Calculated properties

hexagonal close-packed Ba, neutral vacancy, supercell size: 36 atoms
functional: r2SCAN meta-GGA
mean outward NN displacement Δr around the defect: -0.039 angstrom
max. displacement of host atoms: 0.048 angstrom

Hf3Rh2In3 (space group P31m), neutral Hf antisite on the Rh site, supercell size: 48 atoms
functional: r2SCAN meta-GGA
mean outward NN displacement Δr around the defect: 0.076 angstrom
max. displacement of host atoms: 0.163 angstrom

Sc2Pt4AlGe (space group Amm2), neutral Al antisite on the Pt site (next to 2 Al, 1 Ge, 4 Pt and 4 Sc), supercell size: 24 atoms
functional: r2SCAN meta-GGA
mean outward NN displacement Δr around the defect: -0.027 angstrom
max. displacement of host atoms: 0.309 angstrom

In2Al5As6Sb (space group Cm), neutral vacant As site (site 1 of 6), supercell size: 42 atoms
functional: r2SCAN meta-GGA
mean outward NN displacement Δr around the defect: -0.231 angstrom
max. displacement of host atoms: 0.576 angstrom